We ran DD-RSH-CAM on interstitial O in La2Si2O7 (P1) and found that its E(−/2−) - E_VBM is 4.32 eV and its E_CBM - E(−/2−) is 3.54 eV.
When Mg_Sc in triclinic Sr2Sc2(B2O5)(BO3)2 (P-1) is calculated with HSE06 (remark: further charges may be stable), the E(0/−) - E_VBM is 0.93 eV and the E_CBM - E(0/−) is 5.53 eV.